SrLuRu4Ge4 in P4/mmm by DFT (r2SCAN) => theoretical density 8.69 g/cm³, E_compound − E_competing phases 3 meV per atom, cohesive energy of the solid 5.27 eV per atom, total density of states (TDOS) at EF 0.50 per eV per atom
BeCO3 in P4_2/mnm by DFT (r2SCAN) => theoretical density 1.93 g/cm³, E_compound − E_competing phases 48 meV per atom, cohesive energy of the solid 6.00 eV per atom
(ClO2)ClO4 in Cc by r²SCAN+D4 => theoretical density 2.47 g/cm³, E_compound − E_competing phases 209 meV per atom
CdAs in I4/mmm by r²SCAN+rVV10 => theoretical density 5.40 g/cm³, cohesive energy of the solid 2.18 eV per atom, total density of states (TDOS) at EF 0.097 per eV per atom [measured: CdAs (orthorhombic, Pbca): density = 6.63 g/cm³]